{"compound": "BiGeTe₃(0001) surface", "space_group": "R3̄", "method": "r2SCAN+rVV10", "VBM depth below vacuum [eV]": 5.24}
{"compound": "Al₄RuMo₂B₂", "space_group": "Pmmn", "method": "DFT-PBEsol", "room-temperature resistivity [μΩ cm]": 37.0}
{"compound": "BaSrHgGe", "space_group": "F-43m", "method": "DFT (r2SCAN)", "V/N [Å³/atom]": 32.1}
{"compound": "TiCa₂O₄", "space_group": "I4/mmm", "method": "B3LYP", "V/N [Å³/atom]": 12.6}
{"compound": "Sc₄Ca₃O₈", "space_group": "R3̄m", "method": "DFT (r2SCAN)", "formation energy from the elements [eV atom⁻¹]": -3.37}
{"compound": "LaAl3Sn2O8", "space_group": "Pn-3m", "system": "(211) surface", "method": "DFT (r2SCAN)", "specific surface energy [J/m²]": 1.03}
{"compound": "Al₅CN₄", "space_group": "R3m", "method": "DFT (r2SCAN)", "calculated density [g/cm³]": 3.13, "energy above the lowest-energy combination of other phases [meV atom⁻¹]": 171, "cohesive energy [eV atom⁻¹]": 5.65, "density of states at the Fermi level [per eV per atom]": 0.09}
{"compound": "Sn₆InZnCo₁₂MnZr₇", "space_group": "Imm2", "method": "DFT (r2SCAN)", "remark": "the magnetic order is undecided", "net magnetic moment μ [μ_B/atom]": 0.00}